Calculated properties

a (110)-oriented BeZnS₂ surface (space group I4̄2d, No. 122) (5.4 Å film) was studied in DFT-HSE06, where its electron affinity equals 3.36 eV. Within HISS, neutral Sb on the Ga site (SbGa) (site 1 of 3) in Ga₃NAsSb (space group Cm, No. 8) (36-atom cell) is found to have a density of states within about 0.4 eV of the Fermi level of 0.118 states/eV per atom. A neutral O vacancy (site 4 of 4) in Pb2HfTiO6 (space group Cm) (30-atom cell) was studied in r2SCAN+rVV10, where its calculated widest gap near the Fermi level equals 1.426 eV and its calculated gap between filled and empty levels equals 1.086 eV. Within DFT-r2SCAN, neutral Rh on the Co site (RhCo) in RhCoZnGa (space group F4̄3m, No. 216) (32-atom cell) is found to have a mean outward shift of the defect site's first shell of neighbours of 0.031 Å and a largest shift of a host atom of 0.033 Å. LaYAgAl (space group P4mm, No. 99) was studied in rev-vdW-DF2, where its density of states within about 0.2 eV of the Fermi level equals 0.719 states/eV per atom and its mean Fermi velocity equals 3.126 10⁵ m/s. Within DFT-r2SCAN, an Ag-on-Ir substitution (AgIr) (site 1 of 2) in Zr₂MnIr₂CuAl₂ (space group P4̄m2, No. 115) (1 in 8) (remark: doubtful: the average over energy may be far from the value at the Fermi level itself, and can even change the other way) is found to have a density of states within about 0.4 eV of the Fermi level of 0.434 states/eV per atom. Within DFT-HSE06, a (112̄0)-oriented CdSnS₂ surface (space group P6₃mc, No. 186) (6.0 Å film) is found to have a mean distance to the nearest neighbour of 2.525 Å, a distance between the film's outermost nuclei of 4.560 Å and a shortest distance between two atoms of 2.460 Å. Within r2SCAN+D4, the neutral Al vacancy (VAl) (next to 2 Ag and 10 Cu) in Ag₂Cu₇Al₃ (space group Imm2, No. 44) (36-atom cell) is found to have a density of states within about 0.4 eV of the Fermi level of 0.286 states/eV per atom.